Calculated properties

When Fe3Ni13 (P-6m2) is calculated with PBEsol, the a is 4.926 Å and the length of lattice vector c is 8.029 Å. When Pb substituting for Ag in LaAu4Ag2 (I4/mmm) (12.5% Pb) is calculated with HSE06, the density of electronic states g(E) within roughly 0.4 eV on either side of the Fermi level is 0.364 states/eV per atom. We ran HSE06 on Zr2PdGe2 (P4/mbm, no. 127) and found that its density of electronic states g(E) within roughly 0.4 eV on either side of the Fermi level is 0.332 states/eV per atom. We ran rev-vdW-DF2 on a two-dimensional crystal of SrGe2As2 (R-3m, no. 166) (1-layer slab) and found that its VBM depth below vacuum is 4.55 eV. We ran HSE06 on the (100) surface of LaCuAlSi2 (I-4m2, no. 119) (8.1-Å-thick slab) (remark: doubtful: it includes the strain energy of another functional's geometry) and found that its E_surf is 1.10 J/m². We ran HSE06 on Ca8PtIn2 (C2/m) and found that its calculated band gap is 0.00 eV. We ran vdW-DF3-opt1 on the (110) surface of Sr2Ta2O7 (C2/m) (5.6 Å film) (remark: doubtful: it includes the strain energy of another functional's geometry) and found that its E_surf is 0.79 J/m². We ran r²SCAN+D3(BJ)-ATM on the (110) surface of Zr4AgZn (P4/mmm, no. 123) (4.6-Å-thick slab) and found that its density of electronic states g(E) within roughly 0.2 eV on either side of the Fermi level is 1.300 states/eV per atom. We ran PBEsol on Ta5Mo2 (I4/mmm) and found that its lowest optical-branch frequency at the BZ center (negative for an imaginary mode) is 50.30 cm-1. We ran r2SCAN on Ag3Zn3Al2 (C2/m) and found that its V/N is 16.0 Å^3/atom. We ran r2SCAN on a C-on-O substitution (C_O) (next to 1 Ir) in Ba2IrO4 (I4/mmm, no. 139) (sublattice concentration 1/20) and found that its energy of substitution is 5.77 eV. We ran HSE06 on the (100) surface of Ni5Ge (Cmmm, no. 65) (5.3-Å-thick slab) (remark: doubtful) and found that its E_vac − E_F is 4.46 eV. When Ge2Si5C (Amm2, no. 38) is calculated with MS-B86bl, the density of electronic states g(E) within roughly 0.4 eV on either side of the Fermi level is 0.068 states/eV per atom. When the (001) surface of CoNi2Se4 (C2/m) (5.3 Å film) is calculated with r2SCAN, the average nearest-neighbour interatomic distance is 2.218 Å, the film thickness (nucleus to nucleus) is 4.483 Å and the shortest interatomic distance is 2.183 Å. We ran SOGGA on a (11-20) slab of Rb2K2BeAs2 (thickness ≈ 8 Å, indices referred to the ordered cell, Fe substituted for the outermost Be) and found that its VBM depth below vacuum is 2.56 eV. When a neutral Mn vacancy (site 2 of 2) in LiMnPO5 (P-1) (32-atom cell) is calculated with PBEsol+SOC (remark: doubtful: the moment doesn't fit the electron count, so bands are partly filled on this k-mesh), the total spin moment per cell is 0.724 Bohr magnetons, the largest local spin magnetic moment μ_spin is 2.406 Bohr magnetons and the maximum absolute m_orb over all atomic sites is 0.025 Bohr magnetons. We ran HSE06 on the (100) surface of HgZn2SSe2 (I-4m2, no. 119) (8.0-Å-thick slab) and found that its E_surf is 0.27 J/m². We ran r2SCAN on Nb8Ge (Fmmm) and found that its V/N is 17.7 Å^3/atom. We ran r2SCAN on a neutral vacant O site (Va_O) in Ba2ZrFeO6 (I4/mmm, no. 139) (30-atom supercell) and found that its density of electronic states g(E) within roughly 0.4 eV on either side of the Fermi level is 0.109 states/eV per atom, its spin polarization near E_F is 98.82 %, its total spin moment per cell is 14 Bohr magnetons and its largest local spin magnetic moment μ_spin is 3.888 Bohr magnetons. When MgZrTiO5 (C2/m, no. 12) is calculated with PBEsol (remark: doubtful), the conduction-band effective mass is 3.05 m0. We ran r²SCAN0 on a Zn-on-Ag substitution (Zn_Ag) (3-fold site) in Ca2RuAg3O6 (C2/m, no. 12) (sublattice concentration 1/9) (remark: not the ground state; doubtful: the k-mesh, or the interpolation on it, may be too coarse) and found that its calculated largest eigenvalue gap in the neighborhood of the Fermi level is 1.250 eV and its calculated E_gap (HOMO-LUMO) is 0.071 eV. When the (100) surface of AgVF6 (C2/m, no. 12) (3.9-Å-thick slab) is calculated with r2SCAN, the VBM depth below vacuum is 7.58 eV. When the (11-20) surface of La2Pd2SiAs (P-6m2, no. 187) (8.6-Å-thick slab) is calculated with PBEsol, the E_surf is 1.37 J/m². We ran HSE06 on Li substituting for Mg (next to 6 Mg and 8 Zn) in Mg5PtZn4 (P4/mmm) (1 in 20) (remark: doubtful) and found that its density of electronic states g(E) within roughly 0.4 eV on either side of the Fermi level is 0.236 states/eV per atom.